Computed values

Compound, Case, Method, Remark, log10 of the ratio of the uptake rate on Mo(110) to that on SiO2 at 250 °C
clean molybdenum (110) versus OH-terminated amorphous SiO2 (4.1 OH/nm²), "initial uptake of MoCl5 after the inhibitor butanal (100 Pa; a full layer wherever it stays), precursor partial pressure 10 Pa", transition-state theory on rev-vdW-DF2//r2SCAN+rVV10 (no better than guessing on published processes), "this method missed its lab check on sticking probabilities; first steps on ideal surfaces, not a film's selectivity; one patch of a glass that a learned potential made; the slab has a lower form; this approach missed its lab check on selectivity; uptake on Mo(110) is rough; uptake on SiO2 may be too low", -4.5